Simulation summary

PBE0-D3(BJ)//ωB97X-D3(BJ) run on gas-phase ion-pair formation e⁻ + Ti(NMe2)3 → Ti(NMe2)2⁺ + NMe2⁻ + e⁻ (remark: not checked against measurements) finished: thermochemical threshold energy at 0 K = 8.77 eV
r2SCAN-D4//ωB97X-D3(BJ) run on gas-phase ion-pair formation e⁻ + CuF(vtms) → CuF⁻ + SiMe3(vinyl)⁺ + e⁻, vtms: vinyltrimethylsilane (remark: not checked against measurements) finished: thermochemical threshold energy at 0 K = 9.69 eV
PBE0-D3(BJ)//ωB97X-D3(BJ) run on capture of a free electron by vapor-phase CoF(CO) with dissociation to CoF⁻ + CO (remark: not checked against measurements) finished: thermochemical threshold energy at 0 K = 0.56 eV
r2SCAN-D4//ωB97X-D3(BJ) run on gas-phase electron-impact dissociative ionization TaCl3I + e⁻ → I⁺ + TaCl3 + 2e⁻ (remark: not checked against measurements; includes a large, rough spin-orbit shift; a ground state's spin is unsure) finished: thermochemical threshold energy at 0 K = 13.38 eV
PBE0-D3(BJ)//ωB97X-D3(BJ) run on capture of a free electron by vapor-phase SeH(SiH3) with dissociation to SeH⁻ + SiH3 (remark: not checked against measurements) finished: thermochemical threshold energy at 0 K = 1.09 eV
PBE0-D3(BJ)//ωB97X-D3(BJ) run on the gas-phase dissociative electron attachment e⁻ + SnMe2(tBu) → SnMe(tBu) + CH3⁻ (remark: not checked against measurements) finished: thermochemical threshold energy at 0 K = 1.84 eV
r2SCAN-D4//ωB97X-D3(BJ) run on gas-phase ion-pair formation e⁻ + Mo(EtCp)(CO)2(NO) → Mo(EtCp)(CO)2⁺ (rearranged) + NO⁻ + e⁻ (remark: not checked against measurements; a ground state's spin is unsure) finished: thermochemical threshold energy at 0 K = 10.30 eV
ωB97M-V//ωB97X-D3(BJ) run on the gas-phase dissociative electron attachment e⁻ + SbEt2 → SbEt + C2H5⁻ (remark: not checked against measurements) finished: thermochemical threshold energy at 0 K = 2.37 eV
r2SCAN-D4//ωB97X-D3(BJ) run on the gas-phase ion-pair formation e⁻ + EtCpH → C7H9⁺ (SMILES C[CH]C1=CC=CC1) + H⁻ + e⁻, parent molecule: 1-ethylcyclopentadiene (remark: not checked against measurements) finished: thermochemical threshold energy at 0 K = 8.96 eV
r2SCAN-D4//ωB97X-D3(BJ) run on gas-phase ion-pair formation e⁻ + GeCp2 → GeCp⁺ + Cp⁻ + e⁻ (remark: not checked against measurements) finished: thermochemical threshold energy at 0 K = 6.08 eV
r2SCAN-D4//ωB97X-D3(BJ) run on the gas-phase dissociative ionization e⁻ + ScCl2(NHMe) → ScCl(NHMe) + Cl⁺ + 2 e⁻ (remark: not checked against measurements) finished: thermochemical threshold energy at 0 K = 18.48 eV
CCSD(T)//ωB97X-D3(BJ) run on gas-phase dissociative ionization e⁻ + Ga(O)Me → GaMe⁺ + O + 2 e⁻ (remark: not checked against measurements) finished: thermochemical threshold energy at 0 K = 12.33 eV
r2SCAN-D4//ωB97X-D3(BJ) run on e + Si(CF3)Cl3 → Cl + Si(CF3)Cl2+ + 2e (dissociative ionization, gas phase) (remark: not checked against measurements) finished: thermochemical threshold energy at 0 K = 12.92 eV
ωB97M-V//ωB97X-D3(BJ) run on neutral loss of CO on electron ionization of gaseous W(CO)3(PH3) (products: W(CO)2(PH3)⁺ + CO + 2 e⁻) (remark: not checked against measurements; far from the other functionals; a ground state's spin is unsure) finished: thermochemical threshold energy at 0 K = 9.12 eV
r2SCAN-D4//ωB97X-D3(BJ) run on gas-phase ion-pair formation e⁻ + Cu(hfac)(vtms) → Cu(hfac)⁻ + SiMe3(vinyl)⁺ + e⁻, hfac: hexafluoroacetylacetonato, vtms: vinyltrimethylsilane (remark: not checked against measurements) finished: thermochemical threshold energy at 0 K = 9.30 eV
ωB97M-V//ωB97X-D3(BJ) run on Cl atom elimination from TiFCl2 upon gas-phase electron capture to leave the TiFCl⁻ anion (remark: not checked against measurements; a ground state's spin is unsure) finished: thermochemical threshold energy at 0 K = 3.38 eV